Within r²SCAN with spin-orbit coupling, tetragonal OsGaSr2O6 in P4/mmm (spins: c) is found to have an E_inv (r2SCAN, negative for inverted bands) of 1.55 eV.

La2BrCl2 in C2/m was studied in DD-r²SCANH with spin-orbit coupling, where its DD-r2SCANH minimum direct gap minus fundamental gap equals 0.07 eV.

Within r²SCAN, VFe2B2 in Amm2 is found to have a heat of formation of -0.43 eV/atom.

Within r²SCAN, tetragonal CuLaSrO4 in I4mm is found to have a volume of 13.1 Å^3/atom.

monoclinic IrSeBr in C2/m was studied in r²SCAN+D4, where its volume equals 22.9 Å^3/atom.

LiReO3 in R3c was studied in r²SCAN+rVV10, where its crystal density equals 8.10 g/cm³, its energy relative to the most stable decomposition products equals 49 meV/atom, its cohesive energy E_c equals 5.53 eV/atom and its DOS at the Fermi level equals 0.32 per eV per atom.

Within r²SCAN, hexagonal AlCo3Sc2 in P63/mmc is found to have a heat of formation of -0.38 eV/atom.

trigonal GaBaGeH in P3m1 was studied in HSE, where its calculated minimum direct band gap equals 0.86 eV.